According to r²SCAN with HSE06's shift, Ge17As48Te5S30 glass (remark: a learned potential made the glass; this method failed a lab check: Tauc gap, between like materials) has a computed Tauc optical gap of 1.176 eV.

According to r²SCAN with HSE06's shift, B0.42Si0.4Al0.18O0.713N0.658 glass (remark: a learned potential made the glass) has a computed Tauc optical gap of 4.995 eV and an optical constant n at 633 nm of 1.744.

At the r²SCAN with HSE06's shift level, Sb27Te38Se35 glass (remark: a learned potential made the glass; this method failed a lab check: Tauc gap, between like materials) shows a computed Tauc optical gap of 0.724 eV.

At the r²SCAN with HSE06's shift level, amorphous Sn73Ge15Zn12 oxide (remark: a learned potential made the glass) shows a computed Tauc optical gap of 2.344 eV and an optical constant n at 633 nm of 2.039.